Simulation summary

transition-state theory on rev-vdW-DF2//r2SCAN+rVV10 run on bare Cu(111) surface, reaction Ru(PhEt)(Et-chd) → Ru(PhEt)* + Et-chd* (Ru(PhEt)(Et-chd) = (1-ethyl-1,4-cyclohexadiene)(ethylbenzene)ruthenium) at a full inhibitor layer of acetylacetone (enol) (bound by Hacac → C5H7O2* + ½ H2; 2.7 per nm²), less one molecule per cell,, 1.48 nm² cell, gas at 10 Pa (remark: not checked against measurements; from a constrained structure, not a true saddle; the inhibitors move aside, over an unknown barrier; the top may be a constrained point on the way into the layer; with estimated vibrations) finished: log10 of the rate constant from the adsorbed state in s⁻¹ at 250 °C = 2.9
transition-state theory on optB88-vdW//r2SCAN+rVV10 run on bare (100) face of TiN, reaction InMe3 → InMe2* + Me* (InMe3 = trimethylindium) at a full inhibitor layer of aniline (bound by aniline → C6H6N* + ½ H2; 4.5 per nm²), less one molecule per cell,, 1.78 nm² cell, gas at 10 Pa (remark: not checked against measurements; its electronic state is in doubt; with estimated vibrations) finished: log10 of the rate constant from the adsorbed state in s⁻¹ at 250 °C = 2.8
transition-state theory on optB88-vdW//r2SCAN+rVV10 run on bare W(110) surface, reaction C8H18O3P* + H2O → OctPO3H2 + OH* at a full inhibitor layer of octylphosphonic acid (bound by OctPO3H2 → PC8H18O3* + ½ H2; 5.4 per nm²), 1.48 nm² cell, gas at 10 Pa (remark: r2SCAN+rVV10 missed its lab check on layers' densities and losses; with estimated vibrations) finished: log10 of the rate constant from the adsorbed state in s⁻¹ at 250 °C = 8.9
transition-state theory on HSE06-D3(BJ)//r2SCAN+rVV10 run on aminated monoclinic HfO2(001), with 3.8 bridging NH2 and 3.8 bridging OH per nm², reaction MoO2Cl2 → MoO2Cl(H)* + Cl* (addition of the surface's O-H to its oxo ligand, with what it took from the surface in brackets, in which further bonds part too), 1.06 nm² cell, gas at 10 Pa (remark: r2SCAN+rVV10 missed its lab check on sticking probabilities; a lower path may exist; the saddle may be that of another motion; the slab has a lower form; with estimated vibrations) finished: log10 of the rate constant from the adsorbed state in s⁻¹ at 250 °C = -1.0
transition-state theory on optB88-vdW//r2SCAN+rVV10 run on amorphous SiO2 surface with an OH density of 4.1 nm⁻², reaction O-[C3H9Si]* + Co(iPr-amd)2 → O-Co(iPr-amd)* + [C3H9Si]iPr-amd (Co(iPr-amd)2 = bis(N,N'-diisopropylacetamidinato)cobalt) at a full inhibitor layer of (dimethylamino)trimethylsilane (bound by SiMe3(NMe2) + H* → SiC3H9* + C2H7N; 2.8 per nm²), less one molecule per cell,, 1.45 nm² cell, gas at 10 Pa (remark: not checked against measurements; a higher saddle may lie on the way; an unconfirmed saddle; one patch of a glass that a learned potential made; the slab has a lower form; with estimated vibrations) finished: log10 of the rate constant from the adsorbed state in s⁻¹ at 250 °C = -21.8
transition-state theory on optB88-vdW//r2SCAN+rVV10 run on bare Ru(0001) surface, reaction [C6H6N]* + HfCp2Me2 → Me* + [C6H6N]Hf(C5H5)2Me* (HfCp2Me2 = bis(cyclopentadienyl)dimethylhafnium) at a full inhibitor layer of aniline (bound by aniline → C6H6N* + ½ H2; 1.9 per nm²), 1.57 nm² cell, gas at 10 Pa (remark: not checked against measurements; from a constrained structure, not a true saddle; with estimated vibrations) finished: log10 of the rate constant from the adsorbed state in s⁻¹ at 250 °C = 9.9